## monoclinic BaPt<sub>2</sub>InSn(100) slab (P2<sub>1</sub>/m), terminated by Sn over Pt
r2SCAN results
tensile surface stress averaged over directions: 0.8 N/m

## orthorhombic Sc<sub>3</sub>Co<sub>2</sub>Si<sub>3</sub>(100) slab (Cmcm), terminated by Sc<sub>3</sub>Co<sub>2</sub>Si<sub>3</sub> over Sc<sub>3</sub>Co<sub>2</sub>Si<sub>3</sub>
r2SCAN results
tensile surface stress averaged over directions: 1.5 N/m